Calculated properties

When the aqueous cleavage of the Si-O bond of SiF-O at a corner of the prism Si6O9, on the edge between its two triangles, whose other corners bear H (a cluster model of SiO2) by acid hydrolysis with H3O⁺ (3 further explicit waters, etchant at 1 mol/L, an alternative to the lowest path found, associative path) is calculated with r2SCAN-D4/SMD//B3LYP-D4 (remark: this method missed its lab check; probably too high, as the hydronium must stay beside the bond), the Gibbs free energy barrier at 25 °C (largest rise from the reactants or any preceding minimum) is 100.3 kJ mol⁻¹.

When the gas-phase ion-pair formation e⁻ + Hf(OMe)4(py) → Hf(OMe)3(py)⁺ + OCH3⁻ + e⁻ (py: pyridine) is calculated with B2GP-PLYP-D3(BJ)//ωB97X-D3(BJ) (remark: not checked against measurements), the reaction threshold energy from thermochemistry at 0 K is 7.35 eV.

When the etch step (*O)3Si(NH2) + HCl(g) → (*O)3SiCl + NH3(g) (HCl replacing NH2) on α-SiO2 (cristobalite) (101) functionalized with 4.9 NH2 groups per nm² (cell area 1.63 nm²) is calculated with rev-vdW-DF2//r2SCAN+rVV10 (remark: r2SCAN+rVV10 missed its lab check on barriers; a higher saddle may lie on the way; a lower path may exist; a proton is already shared or passed in the adsorbed state; the saddle covers only a later part of the step; the surface is metastable, as it has a lower form), the barrier height ΔE‡ above the adsorbed pre-reaction complex is 1.23 eV.

We ran DD-PBE0 on HSE06 geometries on Si(Ge)–V(Ge) in argutite (germanium(IV) oxide) (charge -2, spin 1, about C1 symmetry, nucleus: O with 2 Ge at 1.77 to 1.78 Å, 2.91 Å from the atom with the most spin) (remark: the sign means little, as η is near 1) and found that its ¹⁷O quadrupolar coupling constant C_Q is -6.87 MHz.

When a bilayer van der Waals heterostructure of MgBr2 on SnSe2 with parallel AbC AbC stacking (bottom-up stacking notation, uppercase anions, strained into a commensurate 1×1 cell) is calculated with rev-vdW-DF2 (remark: not checked against measurements), the energy of the valence band top measured from the vacuum level above is -6.004 eV and the CBM vs. vacuum (top surface) is -5.291 eV.

We ran G0W0@ωB97X-D3(BJ)//ωB97X-D3(BJ) on gaseous MoCp(CO)(NO) (name: carbonyl(cyclopentadienyl)(nitrosyl)molybdenum) (remark: not checked against measurements) and found that its vertical ionization energy from occupied level 1 (counted from the HOMO, degenerate levels as one) is 7.2 eV, its vertical ionization energy from occupied level 2 (counted from the HOMO, degenerate levels as one) is 8.0 eV, its vertical ionization energy from occupied level 3 (counted from the HOMO, degenerate levels as one) is 8.2 eV, its vertical ionization energy from occupied level 4 (counted from the HOMO, degenerate levels as one) is 9.8 eV, its vertical ionization energy from occupied level 5 (counted from the HOMO, degenerate levels as one) is 10.0 eV and its vertical ionization energy from occupied level 6 (counted from the HOMO, degenerate levels as one) is 13.5 eV.

We ran optB88-vdW//rev-vdW-DF2 on Ni(cyclo[C(CHCH3)CHCHCHCH]) adsorbed on Ni/Si-terminated NiSi(010) (axes b < a < c) (remark: the same calculation in rev-vdW-DF2 missed its lab check; a bond is so stretched that an adsorbate may be little more than its pieces) and found that its reaction energy of formation from solid nickel, gaseous CH4 and gaseous H2 is 5.17 eV.

When O trapped at a vacancy of Zr in ZrSi2 (Cmcm) (O next to 2 Si, including the vacancy's formation, O taken from H2O with release of H2, removed Zr referred to the pure element) is calculated with r2SCAN+rVV10 on rescaled r2SCAN geometries (remark: not checked against measurements), the E_sol (no ZPE) is 4.01 eV and the zero-point-corrected dissolution energy (zero-point term from r²SCAN) is 3.79 eV.

When the recoil ejection of HfBr from the surface of reconstructed bare monoclinic HfO2(001) with O then replaced by 2 Br at 2.8 per nm² (15.04 eV recoil of HfBr as a whole along the outward surface normal, with 3 Hf-O and 1 Hf-Br bonds to the surface and Hf 2.47 Å below the highest atom, 1.06 nm² cell, 0 K, single trajectory) is calculated with r2SCAN molecular dynamics (remark: may be off, as the trajectory didn't conserve energy well), the polar ejection angle θ of HfBr2O at the moment of escape is 34 degrees, the lateral KE of the ejected HfBr2O as it comes clear is 0.56 eV, the internal (rotational + vibrational) kinetic energy of the ejected HfBr2O as it comes clear is 0.96 eV, the E_kin of the slab at the instant the ejected HfBr2O clears the surface is 1.81 eV and the maximum atomic displacement in the slab as the HfBr2O clears the surface is 0.68 Å.

We ran r2SCAN on the (01-12) face of Al3Pd2 (P-3m1) (D513 structure, 16.9 Å slab, relaxed in the 1×1 cell, cut between atomic planes 1.93 Å apart, with Pd and Al outermost on both sides, for the outermost Al atom) (remark: the indices depend on the axes' setting, which may be turned 180° about c from the usual one) and found that its outward relaxation relative to the bulk-terminated position is 0.14 Å, its lateral displacement relative to the bulk-terminated position is 0.06 Å, its q_Bader is 1.48 e and its minimum Al-Pd distance is 2.562 Å.

When an O vacancy holding one H (charge 0; as H on metal; the missing O was bonded to 2 In, 1 Ga and 1 Zn; nearest metals In at 1.9 Å, In at 2.5 Å, Zn at 2.6 Å, Ga at 2.9 Å and Zn at 3.4 Å) in amorphous InGaZnO4 of low density (4.75 g/cm³) is calculated with r2SCAN (remark: not checked against measurements; a learned potential made the glass; it may ionize in a larger cell; this form is never the stable one in HSE06), the rms EPR linewidth ΔB_rms (whole pattern, In, Ga and H hyperfine structure) is 107.8 mT, the RMS field spread σ_B of the whole In, Ga and H EPR hyperfine pattern about its center of gravity (largest single-nucleus contribution excluded) is 37.3 mT and the unpaired-spin participation ratio relative to the cell size (about 170 atoms) is 0.035.

When the reaction Ti(NMe2)3* → Ti(NMe2)2* + NMe2* (further dissociation; following Ti(NMe2)4 → Ti(NMe2)3* + NMe2*; the grafted Ti is bonded to four W of the surface) on adsorbate-free W(110) (1.13 nm² supercell) is calculated with r2SCAN+rVV10, the Bader atomic charge Q(Ti) of the reacting atom in the transition-state structure is 1.52 e and the Bader atomic charge Q(N) of the reacting atom in the transition-state structure is -1.18 e.